Computed values

chalcopyrite cadmium silicon arsenide, Te dopant on a Cd site (Te_Cd), substitution level 1/8 / r2SCAN / ΔE_sub 2.35 eV
Zr2PtPdGa2(11-20) surface (P-6m2), slab thickness = 4.5 Å / optPBE-vdW / work function 4.57 eV